Calculated properties

Task: estimate the G0W0@ωB97X-D3(BJ)//ωB97X-D3(BJ) result for gaseous Zn(dmae)2 (name: bis(2-dimethylaminoethoxo)zinc) (remark: not checked against measurements).
Answer: binding energy of occupied level 8 counted down from the HOMO, degenerate levels counted once 13.0 eV, binding energy of occupied level 9 counted down from the HOMO, degenerate levels counted once 13.0 eV, binding energy of occupied level 10 counted down from the HOMO, degenerate levels counted once 13.6 eV, binding energy of occupied level 11 counted down from the HOMO, degenerate levels counted once 14.1 eV, binding energy of occupied level 12 counted down from the HOMO, degenerate levels counted once 14.3 eV and binding energy of occupied level 13 counted down from the HOMO, degenerate levels counted once 14.4 eV

Q: What does ωB97M-V//r2SCAN+rVV10 give for the reaction O-Mn(C5H5)* + H2S → O-Mn(SH)* + CpH (co-reactant's ligand exchange; following O-H* + MnCp2 → O-Mn(C5H5)* + CpH; the grafted Mn is bonded to one O and one OH of the surface) on α-cristobalite SiO2(101) with 4.9 single silanols per nm² (1.63 nm² cell) (remark: r2SCAN+rVV10 missed its lab check on barriers; the reference surface isn't in its lowest form; the reference surface relaxed to a lower form)?
A: The activation energy from the adsorbed state is 0.68 eV, the energy of the transition state above the separated reactants is 0.15 eV, the reverse reaction barrier relative to the adsorbed product state is 1.02 eV and the energetic span of the reaction path, desorption included (largest rise from any state to a later one) is 0.81 eV.

Q: What does DFT (PBEsol) give for V_Zn-mediated Li_Zn diffusion in zinc-blende ZnS [F-43m] (path: the lowest for long-range travel, charge -3) (remark: the pair may not be bound; not checked against measurements)?
A: The migration barrier is 1.16 eV, the activation volume for migration (positive when the barrier increases with pressure) is -1.5 Å3, the minimum ∂E_m/∂ε_biax over orientations, (001) plane, tensile strain positive is -30 meV/%, the highest slope of migration energy vs. tensile biaxial strain in the (001) plane among hop orientations is 77 meV/%, the lower limit over orientations of the slope of hopping barrier versus tensile strain, uniaxial loading along [110] is -16 meV/% and the max. dE_m/dε over orientations (uniaxial stress ∥ [110], tensile ε > 0) is 53 meV/%.

Q: What does PBEsol ΔSCF on HSE06 geometries give for an O atom (bonded to 2 Si at 1.62 to 1.68 Å with an angle of 124°; 2.6 Å from the defect's centre; 1.5 Å into the amorphous SiO2 from the interface) at an O vacancy (charge 0; 1.8 Å into the amorphous SiO2 from the interface) in a stack of SiO2 on the (001) surface of Si0.75Ge0.25 constrained in plane to the silicon lattice (remark: atoms' shifts narrowly missed their lab check; one small model of the interface; the alloy is an ordered stand-in)?
A: The O 1s CLS vs. mean BE inside defect-free a-SiO2 is -1.15 eV, the O 1s initial-state shift with respect to the average binding energy in the interior of the amorphous SiO2 without the defect is -0.08 eV and the final-state contribution to the O 1s core-level shift relative to the mean line inside defect-free amorphous SiO2 is -1.07 eV.

Task: estimate the PBEsol on HSE06 geometries result for a substitutional Lu impurity at the Hf site (LuHf) in monoclinic hafnium oxide [P21/c] (charge +1, spin 1, about C1 symmetry, nucleus: Lu with 7 O at 2.15 to 2.35 Å, part of the defect, 2.35 Å from the atom with the most spin) (remark: a lower, rearranged state exists; the isotropic part lacks core polarization).
Answer: A_iso(¹⁷⁵Lu) -15.1 MHz and anisotropic ¹⁷⁵Lu hyperfine constant b (A∥ = a + 2b) 4.45 MHz

Task: estimate the ωB97X-D3(BJ) result for the gas-phase ligand exchange NiH(tmeda)Cl + BH3 → NiH2(tmeda) + BH2Cl (tmeda: tetramethylethylenediamine) (remark: a ground state's spin is unsure).
Answer: transition-state entropy at 298 K and 1 bar relative to the separated reactants, triplet path, step 1 of 2 -112.8 J/(mol K) and zero-point contribution to the transition-state enthalpy relative to the separated reactants, triplet path, step 1 of 2 2.7 kJ mol⁻¹

Q: What does DD-RSH-CAM give for a substitutional Cd impurity at the Mg site (CdMg) in magnesium zinc oxide MgZnO2 [Pmc21] (an ordered alloy)?
A: The d_min(Cd–O), q = +1 is 2.09 Å, the cadmium displacement from the lattice site in the +1 charge state is 0.21 Å, the d_min(Cd–O), q = 0 is 2.15 Å and the cadmium displacement from the lattice site in the 0 charge state is 0.00 Å.

Task: estimate the r2SCAN meta-GGA result for a Ga atom (with a share of the trapped electrons; neighbours O at 1.88, 1.88 and 2.07 Å; nearest metal In at 2.72 Å; 1.45 Å from the defect) at an O vacancy (charge 0; the missing O was bonded to 2 In and 1 Ga; nearest metals Ga at 1.5 Å, In at 2.4 Å, In at 2.5 Å, Zn at 2.9 Å and Ga at 2.9 Å) in amorphous multicomponent oxide with In, Ga and Zn cations in a mole ratio of 2:3:1 (remark: not checked against measurements; a learned potential made the glass; with the core hole its sign may differ).
Answer: initial-state Ga 1s core-level binding energy shift relative to the Ga average in the defect-free film -0.01 eV and initial-state chemical shift of the Ga 1s XPS binding energy from the same atom's defect-free value 0.09 eV

Q: What does r2SCAN meta-GGA give for an In atom (bonded to 6 O; 2.77 Å from the defect) at interstitial H (charge +1; as a hydroxyl; nearest metals In at 2.6 Å, Ga at 2.7 Å, In at 2.7 Å, In at 2.8 Å and In at 2.8 Å) in amorphous multicomponent oxide with In, Ga and Zn cations in a mole ratio of 3:1:1 (remark: such values missed their lab check, which had only other elements; a learned potential made the glass)?
A: The ¹¹⁵In C_Q is -116 MHz and the EFG tensor asymmetry is 0.35.

Q: What does r2SCAN molecular dynamics give for the recoil ejection of ZnF from the surface of rearranged form of fluorinated wurtzite ZnO(10-10), with F (kick along the outward normal to the group ZnF as a whole with ligands that it shared with its neighbours, which has 3 Zn-F, 1 Zn-O and 1 F-Zn bonds to the surface and whose Zn lies 1.34 Å below the highest atom, 1.34 nm² cell at 0 K) (remark: not checked against measurements)?
A: The estimated final outward KE of escaped ZnF2 following a recoil of 6.505 eV is 0.36 eV, the estimated final outward KE of escaped ZnF2 following a recoil of 6.863 eV is 0.53 eV and the estimated final outward KE of escaped ZnF2 following a recoil of 11.36 eV is 4.68 eV.

Q: What does r2SCAN+rVV10 give for (Be, Si)-codoped w-AlN with Be on 4.17% and Si on 4.17% of cation sites (stress-free, one quasi-random Al44Be2Si2N48 cell, uniform polarization reversal through the layered hexagonal structure)?
A: The mean anion–cation relative displacement is 1.172 Å and the effective charge of an anion over its travel is -2.97 e.

Task: estimate the ωB97M-V/SMD//B3LYP-D4 result for W-O bond breaking by OH⁻(aq) in WO3 modeled as a WO2(OH)-OWO2OH cluster (3 further explicit waters, etchant at 1 mol/L, hydrolysis) (remark: this method missed its lab check; includes the metal's uptake of water; the metal may hold too few waters; forms with a further bridge, which can be much lower, were left out).
Answer: product-complex free energy at 25 °C, referenced to the free reactants -95.8 kJ mol⁻¹

Task: estimate the rev-vdW-DF2//r2SCAN+rVV10 result for the etch step Br2(g) → Br (on a further Si) + Br (on a further Si), with the surface's Si-Si parted, and Si-H formed (the first reaction of Br2 near the Si-Si back bond of (*Si)SiBr3; once the site has reacted with 2 HBr) on Si(100)-(2×1), with one H on each dimer atom (1.18 nm² cell) (remark: r2SCAN+rVV10 missed its lab check on barriers; another bond may react more easily).
Answer: activation energy from the adsorbed state 0.94 eV, ΔE_TS vs. isolated reactants 0.53 eV, reverse activation barrier 1.28 eV and overall energy barrier (largest rise from any state to a later one) 0.94 eV

Task: estimate the RPBE//rev-vdW-DF2 result for the reaction RuCp2(g) + 15/2 O3(g) → Ru(s) + 10 CO2(g) + 5/2 H2(g) + 5/2 H2O(g) (remark: this method missed its lab check, putting depositions too far uphill).
Answer: reaction energy (electronic) -57.00 eV, reaction free energy at 200 °C with each gas at 1 bar -61.19 eV, reaction free energy at 300 °C with each gas at 1 bar -62.05 eV and reaction free energy at 400 °C with each gas at 1 bar -62.91 eV

Q: What does r2SCAN-D4/SMD//B3LYP-D4 give for H2SO4 attack on a Zr(OH)3-OZr(OH)3 cluster representing ZrO2 with Zr–O bond rupture in aqueous medium (3 further explicit waters, etchant at 1 mol/L, its parts already together, a path on which the metal first binds the new group) (remark: this method missed its lab check; includes the metal's uptake of water; the metal may hold too few waters; forms with a further bridge, which can be much lower, were left out)?
A: The free energy of the Zr–O bond-forming transition state TS1 relative to the isolated reactants at 25 °C is -98.8 kJ mol⁻¹, the free energy of intermediate 2, with the bond unbroken and a new non-aqua ligand on the metal centre, relative to the isolated reactants at 25 °C is -143.9 kJ mol⁻¹ and the Gibbs free energy at 25 °C of the 3rd intermediate (bond uncleaved, newly coordinated non-aqua ligand on the metal) minus that of the isolated reactants is -116.6 kJ mol⁻¹.

Q: What does harmonic transition-state theory on rev-vdW-DF2 give for the bond scission of adsorbed CH2CCH that gives CHCCH* and H* on iridium (100) (remark: this method missed its lab check on barriers)?
A: The log10 of the forward rate constant in s⁻¹ at 200 °C is 1.9, the log10 of the forward rate constant in s⁻¹ at 300 °C is 3.9, the log10 of the forward rate constant in s⁻¹ at 400 °C is 5.3 and the log10 of the reverse rate constant in s⁻¹ at 300 °C, per site at unit coverages is 5.1.